| Crystal | Symmetry | Method | ΔEf [eV atom⁻¹] |
|---|---|---|---|
| HfNbGe2 | #166 | r2SCAN | -0.43 |